Simulation summary

With r2SCAN, against HSE06's band edges, we obtain for F_i in AgHg2GaS4 in I-42m, #121 a donor ionisation energy (E_C − E_D) of 0.39 eV, an E_A − E_V of 0.80 eV and a deepest defect energy level (above the VBM or below the CBM, whichever is closer) of 0.39 eV.

Calculations on Zr2CBi in P63/mmc, #194 with r²SCAN yield a G-modulus of 54 GPa and a modulus of elasticity of 142 GPa.

Calculations on the (021) surface of K2Sn2Se5 in C2/c with r2SCAN+rVV10 yield a surface formation energy of 0.27 J/m².

Calculations on stannite-type copper zinc germanium sulfide with r²SCAN yield a density of 4.41 g/cc, an energy above the lowest-energy combination of other phases of -1 meV atom⁻¹ and an E_coh of 3.67 eV/atom. In experiments on Cu2ZnGeS4 (I-42m), the density is 4.354 g/cm³ (stannite, 300 K, X-ray).